First-principles data

ZrPd2CoO6 (space group Pmc2_1) / r²SCAN+U (remark: the magnetic order is undecided) / maximum magnetic moment on an individual atom 2.59 μ_B / spontaneous magnetization 0.30 T / absolute value of the spin polarization at EF 56 % / energy by which FM order is favored over the best competing order 0.0 meV per magnetic atom
S (space group I4_1/acd) / r²SCAN+D4 / calculated VBM–CBM gap 1.28 eV; vs observed: S (Fddd): band gap 2.65 eV (298 K)
Ru3GdB2 (space group P6/mmm) / r2SCAN meta-GGA / volumetric mass density 10.14 g/cm^3 / decomposition energy (negative if stable) 6 meV/atom / cohesive energy 6.37 eV/atom / DOS at EF 0.62 per eV per atom
V5La2Sb3 (space group P-3m1) / r²SCAN+rVV10 / cell volume per atom 23.6 Å³/atom